Simulation summary

PBEsol gives NbBiLi2O6 (Amm2, No. 38) (uniaxial strain ∥ [010]: +3%, transverse dimensions constant) an energy relative to the unstrained structure of 3.681 meV atom⁻¹ and a σ_uniaxial (tensile > 0) of 2.383 GPa.
PET-OMat-S (machine-learned potential) predicts that cubic tricobalt tetraoxide (-1.5% isotropic strain within the (001) plane) has an energy relative to the unstrained structure of 2.945 meV atom⁻¹ and an average of the two in-plane principal stresses (tension taken as positive) of -3.403 GPa.
r2SCAN predicts that a 2D form of WSeTe (+1% uniaxial strain along the shortest lattice vector, other dimensions fixed) has an energy relative to the unstrained structure of 1.142 meV atom⁻¹ and a uniaxial membrane stress (negative in compression) of 1.065 N/m.
LDA gives tin ditelluride (SnTe2) (Fd-3m, No. 227) (-3% isotropic strain within the (001) plane) (remark: doubtful) an energy relative to the unstrained structure of 7.791 meV atom⁻¹.
PET-MAD-S 1.6 (machine-learned potential) gives GaAlSc2SiO8 (Cm, No. 8) (+2% isotropic strain within the (010) plane) an energy relative to the unstrained structure of 9.044 meV atom⁻¹ and an average of the two in-plane principal stresses (tension taken as positive) of 6.734 GPa.
PBE gives ZrHfSe4 (R-3m, No. 166) (+1% isotropic strain within the (0001) plane) (remark: doubtful: it includes the strain energy of another functional's geometry) an energy relative to the unstrained structure of -5.016 meV atom⁻¹.
MACE-MPA-0 (machine-learned potential) gives FeB-type YNi (Pnma) (+0.8% biaxial strain in the (001) plane) an energy relative to the unstrained structure of 0.793 meV atom⁻¹ and an average of the two in-plane principal stresses (tension taken as positive) of 0.774 GPa.
MACE-MPA-0 (machine-learned potential) predicts that Hg2CdTe3 (Imm2, No. 44) (+2.4% biaxial strain parallel to (001), zero out-of-plane strain) has an energy relative to the unstrained structure of 10.16 meV atom⁻¹ and an average of the two in-plane principal stresses (tension taken as positive) of 1.792 GPa.
MACE-MPA-0 (machine-learned potential) gives AlGaIn2O6 (Cm, No. 8) (under +4.5% shear between [001] and [010]) an energy relative to the unstrained structure of 1.184 meV atom⁻¹ and a stress in shear of 0.654 GPa.
CHGNet 0.3.0 (machine-learned potential) predicts that L12 Cu3Au (Pm-3m, No. 221) (uniaxially strained by +3% along [001]) has an energy relative to the unstrained structure of 1.910 meV atom⁻¹ and a σ_uniaxial (tensile > 0) of 1.613 GPa.
MACE-MPA-0 (machine-learned potential) gives Sn2GeSi3N8 (Pm, No. 6) (-3% biaxial strain parallel to (001), zero out-of-plane strain) an energy relative to the unstrained structure of 21.30 meV atom⁻¹ and an average of the two in-plane principal stresses (tension taken as positive) of -9.347 GPa.
PBE gives Cd4HfSnO8 (P2/m) (-0.5% biaxial strain in the (010) plane) an energy relative to the unstrained structure of 0.616 meV atom⁻¹ and an average of the two in-plane principal stresses (tension taken as positive) of -1.257 GPa.